| formula | symmetry | theory | theoretical band gap E_g [eV] |
|---|---|---|---|
| CrOF | Cmcm | HSE06 | 4.1 |
| BaVO3(IO3) | P1 | HSE06 | 4.0 |